With PBEsol ΔSCF on r2SCAN+rVV10 geometries, we obtain for a surface W atom (bonded to 10 W, and to 2 C of the adsorbate; 0.1 Å above the adsorbate-free surface's top heavy atom) beside intact adsorbed pyrrole on adsorbate-free W(110) (coverage 0.88 per nm²) (remark: its lab check passed, but had no case like this) a BE(W 4f7/2) relative to the Fermi edge with single-line experimental calibration of 31.49 eV and a W 4f7/2 binding energy shift relative to the substrate peak of 0.10 eV.